First-principles data

SiH2I adsorbed on Cl-precovered (9.2 nm⁻²) Si-terminated TaSi2(10-12), 1.53 nm² cell by RPBE//rev-vdW-DF2 (remark: the same calculation in rev-vdW-DF2 missed its lab check on clean surfaces; the surface itself rearranges; the layer rearranges into a higher form than its reference, and a lower one may exist; the layer has a lower arrangement that the search missed; may include a further rebuilding of the surface; the layer is metastable) -> formation energy referenced to gas-phase SiH4, HI and H2 0.75 eV, change in adsorbate binding energy from the clean surface (positive = weakened, negative = strengthened) 1.72 eV
F_i in a-In-Ga-Zn-O (In:Ga:Zn = 5:1:6), at a site where it rests at charge -1 as a fluoride ion, with F bonded to Zn at 2.07 Å, Zn at 2.11 Å, In at 2.19 Å, Fermi level at the conduction band minimum, against ½F2 by HISS (remark: a learned potential made the glass; not checked against measurements; one site in one model) -> formation energy in charge state -1 -3.93 eV
Mo(CO)5/Mo5Si3(110) (Si-terminated) by rev-vdW-DF2 (remark: this method missed its lab check; a ligand is bound by another atom than usual) -> formation energy (reference phases: Mo(s), CH4(g), H2O(g), H2(g)) 7.63 eV
SiH(ads) on Ir(100) by r²SCAN+rVV10//rev-vdW-DF2 (remark: the same calculation in rev-vdW-DF2 missed its lab check) -> E_f (vs. SiH4(g), H2(g)) -3.31 eV